Calculations on the initial uptake of tetrakis(tert-butoxo)hafnium after the inhibitor butylphosphonic acid (100 Pa; a layer with a one-molecule gap in each cell wherever it stays) on bare Cu(111) versus amorphous HfO2 with 6.7 OH per nm² (precursor at 10 Pa) with transition-state theory on rev-vdW-DF2//r²SCAN+rVV10 (no better than guessing on published processes) (remark: this method missed its lab check on sticking probabilities; first steps on ideal surfaces, not a film's selectivity; one patch of a glass that a learned potential made; the limits are for a further step that takes 1 s or no time; this approach missed its lab check on selectivity; uptake on Cu(111) is rough; uptake on HfO2 is rough) yield a lower bound on log10(r_uptake on Cu(111) / r_uptake on HfO2) at 150 °C of -33.4, a lower bound on log10(r_uptake on Cu(111) / r_uptake on HfO2) at 250 °C of -27.1, a lower bound on log10(r_uptake on Cu(111) / r_uptake on HfO2) at 350 °C of -23.3, an upper estimate of log10 of the uptake rate on Cu(111) relative to HfO2 at 150 °C of -29.4, an upper estimate of log10 of the uptake rate on Cu(111) relative to HfO2 at 250 °C of -23.6 and an upper estimate of log10 of the uptake rate on Cu(111) relative to HfO2 at 350 °C of -20.2.